DFT results

Formula	Space group	Method	Bulk modulus [GPa]
MgZrN2	I4_1/amd, No. 141	PET-MAD-S 1.6 (machine-learned potential)	187
Au6InSn	Cmmm, No. 65	DFT-PBEsol	126